{"compound": "amorphous SiO2 with 4.1 OH/nm²", "system": "reaction O-SiHMe2* + H2O → O-SiMe2(OH)* + H2 (co-reactant's ligand exchange; following O-H* + SiH2Me2 → O-SiHMe2* + H2; the grafted Si is bonded to one O of the surface), A = 1.45 nm² per surface cell", "method": "r2SCAN+rVV10", "remark": "one patch of a glass that a learned potential made", "transition-state interatomic distance of the Si–O bond made in the reaction [Å]": 1.81, "transition-state interatomic distance of the H–O bond made in the reaction [Å]": 1.47, "R(H-H) in the transition-state geometry, new bond [Å]": 1.05, "TS bond length of the shorter of the two O–H bonds that are cleaved [Å]": 1.03, "TS bond length of the longer of the two O–H bonds that are cleaved [Å]": 1.17, "transition-state interatomic distance of the Si–H bond broken in the reaction [Å]": 1.75}
{"compound": "the gas-phase dissociative electron attachment e⁻ + Rh(EtCp)(CO) → Rh(EtCp)⁻ + CO", "method": "ωB97M-V//ωB97X-D3(BJ)", "remark": "not checked against measurements; a ground state's spin is unsure", "thermochemical reaction threshold ΔE(0 K) [eV]": 1.27}
{"compound": "gas-phase dissociation SnCl4(NCMe)⁻ (in loosely held pieces) → SnCl4⁻ + MeCN", "system": "NCMe: acetonitrile", "method": "ωB97M-V//ωB97X-D3(BJ)", "remark": "not checked against measurements", "ΔE_diss(0 K) [eV]": 0.46}
{"compound": "amorphous 2:1:1 indium-gallium-zinc oxide", "system": "O atom (bonded to 1 In, 1 Ga and 1 Zn; 3.04 Å from the defect) at an O vacancy holding two H (charge +2; as one H on metal and a hydroxyl; the missing O was bonded to 1 In, 1 Ga and 1 Zn; nearest metals Ga at 1.8 Å, Zn at 2.1 Å, In at 2.1 Å, Ga at 3.0 Å and Zn at 3.6 Å)", "method": "LAK on r2SCAN geometries", "remark": "such values missed their lab check; a learned potential made the glass; includes a lasting rearrangement of the glass", "NQCC C_Q for ¹⁷O [MHz]": 4.17}
{"compound": "amorphous Si3N4, surface groups: 4.3 NH2/nm² + 4.3 NH/nm²", "system": "reaction [C5H7O2]* + Hf(NO3)4 → NO3* + [C5H7O2]Hf(NO3)3 at a full inhibitor layer of acetylacetone (enol) (bound by Hacac + NH2* → C5H7O2* + NH3; 3.4 per nm²), A = 1.16 nm² per cell", "method": "optB88-vdW//r2SCAN+rVV10", "remark": "not checked against measurements; its edge-sharing tetrahedra may be unusually reactive; one patch of a glass that a learned potential made; the slab has a lower form", "reaction energy before product desorption, relative to the separated reactants [eV]": -0.85, "ΔEr for non-interacting reactants going to non-interacting products [eV]": -0.49}
{"compound": "gaseous titanium tetrafluoride (TiF4)", "system": "F atom (bonded to Ti; one of 4 alike), one molecule in free space", "method": "r2SCAN on r2SCAN+rVV10 geometries", "Bader effective charge of fluorine in the ground state [e]": -0.60, "Bader charge on F in the core-hole state, including the charge of the hole [e]": 0.08}
{"compound": "H atom loss from gaseous CH3CF2CH3 to form CH3CF2CH2", "system": "parent molecule: 2,2-difluoropropane", "method": "PBE0-D3(BJ)//ωB97X-D3(BJ)", "remark": "not checked against measurements", "energy required to break the bond at T = 0 K [eV]": 4.29}
{"compound": "aqueous cleavage of the Si-O bond of SiF3-OGe(OH)3 (a cluster model of SiGe's oxide) by water (helped by H3PO4)", "system": "3 added explicit waters, c(etchant) = 1 mol/L, along the associative path", "method": "ωB97M-V/SMD//B3LYP-D4", "remark": "this method missed its lab check; the change with temperature is unreliable", "free energy of activation ΔG_act (80 °C, max. rise from reactants or any prior minimum) [kJ/mol]": 54.5, "common logarithm of the transition-state theory (TST) rate per bond per second in 1 molar etchant at 80 °C": 4.8, "free energy of activation ΔG_act (160 °C, max. rise from reactants or any prior minimum) [kJ/mol]": 73.9, "common logarithm of the transition-state theory (TST) rate per bond per second in 1 molar etchant at 160 °C": 4.0}
{"compound": "product-side complex along the gas-phase abstraction path from TiF4 + SiH3 to TiF3 + SiH3F", "system": "2S+1 = 2", "method": "PW6B95-D3(BJ)//ωB97X-D3(BJ)", "remark": "not checked against measurements", "enthalpy change from the free reactants at 298 K [kJ/mol]": -125.0}
{"compound": "germanium vacancy (V_Ge) near the interface of SiO2 with (001)-oriented Si0.75Ge0.25 biaxially strained to match silicon", "system": "depth in Si0.75Ge0.25 = 0.5 Å relative to interface 1, first-shell neighbours 1×Ge, 3×Si", "method": "r²SCAN", "remark": "one site in one model; includes a wider rearrangement of the stack; a lower state of another sort isn't counted; the same calculation in HSE06 missed its lab check", "effective correlation energy U for defect charge q = -1 [eV]": 0.12}
{"compound": "fragmentation of gaseous P(OH)3 into P(OH)2 and OH⁻ upon electron capture", "method": "r2SCAN-D4//ωB97X-D3(BJ)", "remark": "not checked against measurements", "thermochemical reaction threshold ΔE(0 K) [eV]": 2.70}
{"compound": "amorphous 1:2:1 indium-gallium-zinc oxide", "system": "Ga atom (neighbours O at 1.82, 1.82, 1.85 and 1.90 Å; nearest metal Zn at 2.70 Å; 3.07 Å from the defect) at interstitial H (charge +1; as a hydroxyl; nearest metals Zn at 2.4 Å, Zn at 2.5 Å, Zn at 2.7 Å, Ga at 3.1 Å and Ga at 3.1 Å)", "method": "r2SCAN ΔSCF", "remark": "not checked against measurements; a learned potential made the glass; without the cell's charged background, about 0.2 eV higher per unit of positive charge", "ΔBE(Ga 2p) relative to the Ga mean in the defect-free film [eV]": -0.12}